DFT results

Fe₄CoAl intermetallic (P4/mmm, #123), (101) slab by DFT (r2SCAN) → surface energy 2.32 J/m2
L10 ZnPd by DFT (r2SCAN) → resistivity at 300 K of a square wire 8 nm wide in r2SCAN 12.1 μΩ cm
Na₃Cd₂In₉ intermetallic (Immm, #71) by Meep, on r2SCAN+rVV10 → contrast of the mask's dense lines 95.7 %, mask's difference in best focus between two pitches 21.1 nm
Ga₂Ag₂SeS₃ (C2, #5) by DFT (r2SCAN) → bulk modulus 64 GPa